HSE06 on r2SCAN geometries gives an O atom (bonded to 2 Ga and 1 Zn; 2.94 Å from the defect) at an O vacancy holding two H (charge 0; as two H on metals; the missing O was bonded to 1 In, 1 Ga and 1 Zn; nearest metals Ga at 2.0 Å, Zn at 2.2 Å, In at 2.2 Å, Ga at 3.0 Å and Zn at 3.7 Å) in InGaZnO4 in a low-density amorphous state at 4.75 g/cm³ (remark: such values missed their lab check; a learned potential made the glass) a quadrupole coupling C_Q of ¹⁷O of 5.30 MHz.